{"formula": "Rb2Nb3Cl9", "sg": "C2/m, No. 12", "xc": "r²SCAN", "volume [Å³/atom]": 27.8}
{"formula": "ScPd5Ge", "sg": "P4/mmm, No. 123", "xc": "r²SCAN", "volume [Å³/atom]": 15.9}